{"compound": "TiAtCl2", "space_group": "Amm2", "method": "r2SCAN+U+rVV10", "computed VBM–CBM gap [eV]": 1.5}
{"compound": "Ti6GaSn", "space_group": "#200", "method": "r2SCAN", "ρ [g/cm³]": 5.65}
{"compound": "Sr2InIrO6", "space_group": "#12", "method": "r2SCAN", "modulus of rigidity [GPa]": 53.9, "Young's modulus [GPa]": 145, "Poisson's ratio ν": 0.35, "ρ [g/cm³]": 7.31, "bulk modulus −V(∂P/∂V) [GPa]": 157, "universal anisotropy index A^U": 0.65}
{"compound": "La3Zn2Si4", "space_group": "C2/m", "method": "r2SCAN", "DOS(EF) [per eV per atom]": 0.34}
{"compound": "MnS", "space_group": "#38", "method": "r2SCAN", "Mn 3d orbital occupancy per atom": 5.4, "normalized first moment of the occupied Mn 3d projected density of states about the VBM [eV]": -3.02, "S 3p orbital occupancy per atom": 5.0, "normalized first moment of the occupied S 3p projected density of states about the VBM [eV]": -3.47}
{"compound": "LiPbCrCl6", "space_group": "#163", "method": "r2SCAN+U", "magnetization M [μ_B/atom]": 0.0}
{"compound": "Ti3WIr2", "space_group": "#65", "method": "r2SCAN", "Ti 3d contribution to N(EF) in states per eV per Ti atom": 0.27, "W 5d contribution to N(EF) in states per eV per W atom": 0.26, "Ir 5d contribution to N(EF) in states per eV per Ir atom": 0.35}
{"compound": "CrSn2F6", "space_group": "C2/c", "method": "r2SCAN+U+rVV10", "F 2p orbital occupancy per atom": 5.6, "normalized first moment of the occupied F 2p projected density of states about the VBM [eV]": -5.92}
{"compound": "CsTeSe3", "space_group": "#14", "method": "r2SCAN+rVV10 shifted to the HSE06 gap", "static refractive index n(0)": 2.96, "electronic contribution to the dielectric constant": 8.75, "refractive index at 589 nm": 3.71, "birefringence Δn at long wavelengths": 0.634, "birefringence at 589 nm": 1.074, "absorption threshold for vertical transitions at α = 1 μm⁻¹ [eV]": 1.71}
{"compound": "FePd5Au6", "space_group": "#71", "method": "r2SCAN", "net magnetization [T]": 0.25, "spin polarization at EF [%]": -39}
{"compound": "TiWAs2", "space_group": "#44", "method": "r2SCAN", "modulus of rigidity [GPa]": 97.2, "Young's modulus [GPa]": 245, "Poisson's ratio ν": 0.26, "ρ [g/cm³]": 9.67, "bulk modulus −V(∂P/∂V) [GPa]": 169, "universal anisotropy index A^U": 0.53}
{"compound": "TaCoRuCu", "space_group": "Pmmm", "method": "r2SCAN", "modulus of the Co atomic spin moment with SO coupling [Bohr magnetons]": 1.42}